Simulation summary

- clean AlAs (110) facet, reaction In (adatom) + Al (top layer) → In (top layer) + Al (adatom) (an adatom's exchange into the top layer), 1.36 nm² cell: rev-vdW-DF2//r²SCAN+rVV10 (remark: not checked against measurements) reaction energy 1.06 eV, reaction energy (to the product, at the best site found) 1.04 eV
- elementary step CH2CHCH2* → CH2CCH2* + H* on the Si-terminated (011) surface of IrSi (axes b < a < c): rev-vdW-DF2 (remark: not checked against measurements) reaction energy (each species adsorbed separately) 0.58 eV
- bare Mo(110), reaction AlEt3 → C6H14Al* + H* (by C-H scission; AlEt3 = triethylaluminium), 1.12 nm² cell: RPBE//r²SCAN+rVV10 (remark: not checked against measurements) reaction energy (from the separated reactants to the adsorbed products, with the surface annealed) -1.35 eV
- pristine Ru(0001), reaction SiMe3(NHSiMe3) → hmds* + H* (by N-H scission; SiMe3(NHSiMe3) = hexamethyldisilazane), 1.01 nm² cell: optB88-vdW//r²SCAN+rVV10 (remark: not checked against measurements) reaction energy (from the separated reactants to the adsorbed products, with the surface annealed) -0.56 eV
- pristine W(110), reaction HfCl4 → HfCl3* + Cl* at a full inhibitor layer of acetic acid (bound by AcOH → C2H3O2* + ½ H2; 7.4 per nm²), 1.48 nm² cell: r²SCAN+rVV10 (remark: not checked against measurements; the inhibitors move aside, over an unknown barrier) reaction energy (from the separated reactants to the adsorbed products) 0.22 eV
- Re(0001) with a terrace F density of 3.8 per nm², etch step *ReF + *F → ReF2(g) (the Re is an adatom, and takes F from the terrace), 1.05 nm² cell: rev-vdW-DF2//r²SCAN+rVV10 (remark: not checked against measurements) reaction energy (to the adsorbed products, before desorption) -0.30 eV, reaction energy (to the adsorbed product in its lowest form found) -0.43 eV
- surface reaction Co(TMEDA)Cl2(ads) + AlH(CH3)2(ads) → Co(TMEDA)Cl(ads) + AlH(CH3)2Cl(ads) on CoAl(110) with Al/Co termination, tmeda: tetramethylethylenediamine: optB88-vdW//rev-vdW-DF2 (remark: this method puts whole depositions too far uphill) reaction energy (each species adsorbed separately) -0.45 eV
- hydroxylated α-Al2O3(0001) with 15.3 bridging OH/nm², reaction O-H* + O-SiH2(NHtBu)* → (O)2SiH2* + tBuNH2 (later ligand exchange; following O-H* + SiH2(NHtBu)2 → O-SiH2(NHtBu)* + tBuNH2; the grafted Si is bonded to one O of the surface), 1.37 nm² cell: rev-vdW-DF2//r²SCAN+rVV10 (remark: not checked against measurements) reaction energy (to the separated products, at the best site found) 0.46 eV
- CH2NCH(a) → CH2N(a) + CH(a) at the Si-terminated WSi2(112) surface, tetragonal polymorph: r²SCAN+rVV10//rev-vdW-DF2 (remark: not checked against measurements; the surface itself rearranges) reaction energy (each species adsorbed separately) -0.75 eV
- decomposition of adsorbed MoOBr to adsorbed MoO and adsorbed Br on the silicon-terminated (10-11) face of hexagonal MoSi2: optB88-vdW//rev-vdW-DF2 (remark: this method puts whole depositions too far uphill; the surface itself rearranges) reaction energy (each species adsorbed separately) 0.31 eV
- OH-terminated a-SiO2 (4.1 groups/nm²) following O–H* + Ru(tmm)(CO)3(g) → O–Ru(CO)3(tmm·H)*, reaction Ru(CO)3(tmm·H)* + H2 → RuH(CO)3(tmm·H)* + H* (with that H on an atom that held the fragment), 1.45 nm² cell: r²SCAN+rVV10 (remark: not checked against measurements; a product has no bond to the surface, and might desorb; one patch of a glass that a learned potential made; other bonds change too; the slab has a lower form) reaction energy (from the separated reactants to the adsorbed products) -0.40 eV
- the reaction H2* + Cl* → HCl* + H* on Mo/N-terminated β-Mo2N(001): RPBE//rev-vdW-DF2 (remark: not checked against measurements) reaction energy (each species adsorbed separately) 1.54 eV
- surface reaction CH3CC_ads → CH3C_ads + C_ads at the Si-terminated (110) surface of Mo3Si: r²SCAN+rVV10//rev-vdW-DF2 (remark: not checked against measurements) reaction energy (each species adsorbed separately) 0.98 eV
- clean TiN(100) surface, reaction WF6 → WF5* + F* at a full inhibitor layer of butanethiol (bound by BuSH → C4H9S* + ½ H2; 5.6 per nm²), 1.78 nm² cell: optB88-vdW//r²SCAN+rVV10 (remark: not checked against measurements; other bonds change too; the inhibitors move aside, over an unknown barrier; the reference layer relaxed to a lower form) reaction energy (from the separated reactants to the adsorbed products) -0.09 eV
- reaction Ir(hfac)(CO)2* + O* → Ir(CO)2* + CF3C(O)2CHC(CF3)O* on Ir(111), hfac: hexafluoroacetylacetonate: rev-vdW-DF2 (remark: this method puts whole depositions too far uphill) reaction energy (each species adsorbed separately) 0.33 eV
- reaction NH* + O* → OH* + N* on Si-terminated C54-TiSi2(111): rev-vdW-DF2 (remark: not checked against measurements) reaction energy (each species adsorbed separately) 0.36 eV
- *SiHF → *SiF + *H on the Co/Si-terminated CoSi(100) facet: r²SCAN+rVV10//rev-vdW-DF2 (remark: not checked against measurements; the slab's lower magnetic state isn't used) reaction energy (each species adsorbed separately) 0.29 eV
- surface reaction Si2Cl6(ads) → 2 SiCl3(ads) on the Si-terminated (210) face of TiSi (lattice parameters b < c < a): RPBE//rev-vdW-DF2 (remark: not checked against measurements) reaction energy (each species adsorbed separately) -1.80 eV
- the reaction CH3N(C)CH2CO* → CH3N(C)CH2* + CO* on Ni(111): RPBE//rev-vdW-DF2 (remark: not checked against measurements) reaction energy (each species adsorbed separately) -0.41 eV
- CH* -> C* + H* on Al-terminated Al3Ta(110): r²SCAN+rVV10//rev-vdW-DF2 (remark: not checked against measurements) reaction energy (each species adsorbed separately) 1.28 eV
- a-MoO3 surface (4.1 OH nm⁻²) representing the native oxide of molybdenum, reaction aniline → NHPh* + H* (by N-H scission), 1.46 nm² cell: HSE06-D3(BJ)//r²SCAN+rVV10 (remark: not checked against measurements; its electronic state is in doubt; one patch of a glass that a learned potential made) reaction energy (from the separated reactants to the adsorbed products) -0.54 eV
- Al(C2H5)Cl2(ads) → Al(C2H5)Cl(ads) + Cl(ads) on Al-terminated γ-TiAl(110): optB88-vdW//rev-vdW-DF2 (remark: this method puts whole depositions too far uphill) reaction energy (each species adsorbed separately) 0.20 eV
- surface reaction CHCHC(a) → CHCC(a) + H(a) on the N termination of ε-TaN(10-11): r²SCAN+rVV10//rev-vdW-DF2 (remark: not checked against measurements) reaction energy (each species adsorbed separately) -0.29 eV
- Al(N(CH3)2)2* + TiF4* → Al(N(CH3)2)2F* + TiF3* on the Al-terminated Al3Ti(110) surface: rev-vdW-DF2 (remark: this method puts whole depositions too far uphill) reaction energy (each species adsorbed separately) 0.38 eV